SnSi$_{2}$ (space group No. 156)
functional: HSEsol
calculated band gap: 0.2 eV

MoO$_{3}$-II (space group No. 11), shear strain of +1.5% between the [100] and [010] directions
functional: vdW-DF-C09
calculated band gap: 1.5 eV
measured: unstrained MoO3 (α): band gap = 3.0 eV (approximate, reported values vary from 2.7 to 3.2 eV)

Cu$_{2}$Au$_{3}$Ba (space group No. 191)
functional: DFT-HSE06
calculated band gap: 0.0 eV

ZnCd$_{3}$SSe$_{3}$ (space group No. 156), uniaxial strain ∥ [1-100]: +1.5%, transverse dimensions constant
functional: PBE0-1/3
calculated band gap: 2.7 eV

MoSi$_{3}$C$_{4}$ (space group No. 38), at a pressure of 6 GPa
functional: DFT-HSE06
calculated band gap: 0.0 eV

Ga$_{2}$Al$_{2}$BaO$_{7}$ (space group No. 176)
functional: RS-DDH
calculated band gap: 7.0 eV

WSe2 (space group P-6m2), at 0.5 GPa
functional: GFN1-xTB (tight binding)
calculated band gap: 1.4 eV
measured: WSe2 (2H) at ambient pressure: band gap = 1.2 eV (bulk)

In4Ga2Te3Se3 (space group P3m1), +1.2% biaxial strain in the (0001) plane
functional: HSE06+D3
calculated band gap: 0.8 eV

RhFeP₂ (space group P2₁/m)
functional: DFT-r2SCAN
calculated band gap: 0.0 eV

MgCoIrSn (space group F-43m), +3% biaxial strain in the (110) plane, other dimensions held
functional: PBEsol+DMFT
calculated band gap: 0.0 eV

Y2MnZrS6 (space group R3), spins up-up-down
functional: DFT-HSE06
calculated band gap: 2.4 eV

GaAl$_{2}$PAs$_{2}$ (space group No. 44), shear strain of +6.75% between the [100] and [001] directions
functional: HSE06+D3(BJ)
calculated band gap: 1.7 eV

HgMg$_{3}$N$_{2}$O (space group No. 123)
functional: DFT-r2SCAN
calculated band gap: 0.0 eV

Zr3In2Ga (space group P4/mmm), -2.25% uniaxial strain along [100]
functional: TPSS
calculated band gap: 0.0 eV

zinc blende SiGe
functional: WC
calculated band gap: 0.5 eV
measured: Si0.5Ge0.5 (alloy, amorphous): optical gap = 1.43 eV (film, hydrogenated a-Si,Ge:H, about 50 at.% Ge, magnetron sputtered, Tauc plot)

SnF$_{4}$ (space group No. 217)
functional: r2SCAN+D3(BJ)
remark: doubtful: two programs disagree under rev-vdW-DF2
calculated band gap: 2.9 eV

AmNTe (space group P4/nmm)
functional: HSEsol
calculated band gap: 0.0 eV

Nb$_{3}$Ta$_{3}$Ti$_{2}$ (space group No. 71)
functional: SG4
calculated band gap: 0.0 eV

Al$_{6}$Si$_{5}$ (space group No. 167)
functional: SCAN
calculated band gap: 0.8 eV

Ni$_{2}$BaSi (space group No. 194)
functional: DFT-HSE06
calculated band gap: 0.0 eV

Cu$_{6}$Ta$_{7}$ (space group No. 166)
functional: DFT (LDA)
calculated band gap: 0.0 eV

CdLiI$_{3}$ (space group No. 12)
functional: PBEsol+D3
calculated band gap: 2.6 eV

ZnS (space group No. 156)
functional: DFT (LDA)
calculated band gap: 1.9 eV
measured: ZnS (zincblende, F-43m): band gap = 3.54 eV (300 K, direct)

PtS$_{2}$Cl$_{6}$ (space group No. 2)
functional: B3PW91
calculated band gap: 3.4 eV

VCsAs$_{2}$O$_{7}$ (space group No. 5)
functional: PBEsol+SOC
remark: doubtful: the gap is so narrow that the bands may be crossed or inverted
calculated band gap: 0.1 eV

Ga$_{3}$PdAgRhY$_{3}$ (space group No. 174), +1.5% uniaxial deformation along [11-20]
functional: DFT-PBEsol
calculated band gap: 0.0 eV

ZnHg$_{3}$STe$_{3}$ (space group No. 160), shear strain of +5.4% between the [11-20] and [0001] directions
functional: GLLB-SC
remark: doubtful: the cell may not be fully relaxed
calculated band gap: 0.2 eV

TiZrHf$_{2}$O$_{8}$ (space group No. 12), (001) in-plane biaxial strain of +0.5%
functional: DFT-PBEsol
calculated band gap: 2.5 eV

WK$_{4}$O$_{5}$ (space group No. 79), (110) in-plane biaxial strain of +2%
functional: DFT-PBEsol
calculated band gap: 3.3 eV

MoTaHf$_{2}$S$_{8}$ (space group No. 156)
functional: rVV10
calculated band gap: 0.0 eV

AgSb$_{2}$Cl$_{12}$ (space group No. 2)
functional: HSE06+D3(BJ)
calculated band gap: 0.0 eV

Al$_{2}$CaPo$_{4}$ (space group No. 97)
functional: Hartree-Fock
calculated band gap: 6.2 eV